Computed values

Calculations on trigonal UBi2O6(11-20) surface in P-3m1 (7.7 Å slab) with HISS yield an electron affinity of 2.77 eV.
Calculations on Ag substituting for Pd in orthorhombic MnFe5PtPd in Amm2 (site fraction 1/4) with r²SCAN yield a DOS within ~0.4 eV of EF of 0.631 states/eV per atom, a spin polarization near EF of -54.84 %, a total magnetic moment per cell of 76.41 μ_B and a largest local magnetic moment (spin contribution) of 3.826 μ_B.
With HSE06, we obtain for tetragonal CuCd2InS4(100) surface in I-42m (11.3 Å slab) a computed bandgap energy of 1.90 eV.
With HSE06, we obtain for CuPdAu7 in P312 (remark: doubtful: it includes the strain energy of another functional's geometry) a heat of formation of -0.06 eV per atom.
With r²SCAN, we obtain for orthorhombic SrLaCo in Cmcm a softest optical mode frequency at q = 0 (negative if unstable) of 30.49 1/cm.
Calculations on orthorhombic Pt4Pd3(100) surface in Immm (6.9 Å slab) with HSE06 yield a DOS within ~0.2 eV of EF of 0.927 states/eV per atom.
With MS1, we obtain for F substituting for P in tetragonal MgGeP2 in I-42d (site fraction 1/20) a computed widest DOS gap near the Fermi level EF of 1.191 eV and a computed E_gap (HOMO-LUMO) of 1.191 eV. In the lab, undoped MgGeP2 (sphalerite, F-43m) shows a band gap of 2.0 eV.
Calculations on orthorhombic ZrPdGe(010) surface in Pnma (7.9 Å slab) with r²SCAN yield an E_vac − EF of 4.28 eV.
With HSE06, we obtain for Pd substituting for Cu in orthorhombic Pt5Cu2Ga in Pbam (site fraction 1/8) a DOS within ~0.4 eV of EF of 0.415 states/eV per atom.
Calculations on Mn substituting for Ni in hexagonal Nb3NiS6 in P6322 (site fraction 1/4) with PBEsol yield a ΔE_sub of -0.67 eV.
With MS1, we obtain for orthorhombic NiPd3Cu2Sn2 in Pmmm (remark: doubtful: it includes the strain energy of another functional's geometry) a heat of formation of -0.31 eV per atom.
With r²SCAN, we obtain for a neutral Li-site vacancy (site 3 of 3) in rhombohedral Li7NbO6 in R3 (relative to the pure elements, supercell of 28 atoms) a formation enthalpy of 4.57 eV.
Calculations on a nanosheet of triclinic Ta2AgF12 in P-1 (1-layer-thick film) with HSE06+D3(BJ) yield a DOS within ~0.2 eV of EF of 0.371 states/eV per atom.
With GAM, we obtain for the (10-10) surface of Pd5Ni in R32 (8.1 Å film) a net magnetic moment μ of 0.44 Bohr magnetons per atom.
Calculations on orthorhombic Cs3H2F(001) surface in Immm (13.0 Å slab) with HSE06 yield an ionization potential of 3.57 eV.
With PET-OMat-S (machine-learned potential), we obtain for a neutral Al-site vacancy in orthorhombic Ga2Al2AsSb3 in Pmm2 (relative to the pure elements, supercell of 32 atoms) a formation enthalpy of 2.38 eV.
With LDA, we obtain for As2OS2 in P1 (remark: doubtful: it includes the strain energy of another functional's geometry) a heat of formation of -0.48 eV per atom.
Calculations on tetragonal NiCu2Zn3 in P4/mmm with PBEsol yield a c33 of 166.1 GPa, a c44 of 93.37 GPa, a VRH Poisson's ratio of 0.341, a polycrystalline longitudinal sound velocity of 4.946 km/s, a speed of sound (shear waves, polycrystal) of 2.429 km/s and a Debye temperature from elastic wave velocities of 354.4 K.
With r²SCAN, we obtain for a neutral In-site vacancy (next to 3 As and 1 Sb) in monoclinic In2Al5As4Sb3 in Cm (simulation box of 42 atoms) a mean outward relaxation of the nearest neighbours around the defect of -0.672 Å and a maximum atomic displacement in the host lattice of 2.472 Å.
With r²SCAN, we obtain for P substituting for Te in tetragonal Pb4Se3Te in P4/mmm (site fraction 1/4) a ΔE_sub of 1.41 eV.
Calculations on P substituting for O (site 1 of 5) in orthorhombic Ba2TiSnO6 in Pmm2 (site fraction 1/24) with MS-PBEl (remark: doubtful: it includes the strain energy of another functional's geometry) yield a ΔE_sub of 6.95 eV.
Calculations on orthorhombic Mn5FeGeGa in Amm2 with SevenNet-0 (machine-learned potential) yield a heat of formation of -0.06 eV per atom.
With LDA, we obtain for monoclinic HfTi2Fe3IrRh2Ga3 in Cm a computed bandgap energy of 0.00 eV.
Calculations on Sn substituting for Al (4-fold site) in orthorhombic SrAl in Cmcm (site fraction 1/16) with SCAN+rVV10 yield a DOS within ~0.4 eV of EF of 0.703 states/eV per atom.